Calculated properties

At the SG4 level, the TlCdInBr6 (11-20) surface in No. 149 (thickness t = 7.0 Å) shows an ionization potential of 6.99 eV.
At the r²SCAN level, the Cs2N3Br (100) surface in No. 127 (thickness t = 9.4 Å) shows an ionization potential of 5.16 eV.
According to HSE, an ultrathin sheet of Hf2ZrS2Se4 has an ionization potential of 6.38 eV.
According to DFT-LDA, the CdCN2 (110) surface in No. 122 (thickness t = 6.9 Å) has an ionization potential of 6.32 eV.